| crystal | symmetry | method | remark | mixing enthalpy with respect to P63/mmc ScZn$_2$ and P63/mmc AgZn$_2$ [meV atom⁻¹] |
|---|---|---|---|---|
| ScAgZn$_4$ | P6$_3$mc | r²SCAN+SOC | doubtful: it includes the strain energy of another functional's geometry | -7.374 |
| Sc3AgZn8 | P3m1 | r²SCAN-L | doubtful: it includes the strain energy of another functional's geometry | -30.67 |